DFT results

[r²SCAN+rVV10] La2Ir2Ni intermetallic in Immm: formation energy from the elements = -0.6 eV atom⁻¹